DFT results

bare NiSi(010), in the setting Pnma, whose b is the shortest axis, surface Ni atom (bonded to 4 Si, and to Mg of the adsorbate; level with the adsorbate-free surface's top heavy atom) beside intact adsorbed MgCp2, coverage 0.89 per nm²
functional: PBEsol ΔSCF on r²SCAN+rVV10 geometries
remark: its lab check passed, but had no case like this; the thin slab distorts; the surface is metastable, as it has a lower form; partly dissociated, with a bond stretched by over 18%; at best metastable, as a reacted form is lower
core-level Ni 2p3/2 binding-energy shift (relative to the substrate's own line): -0.66 eV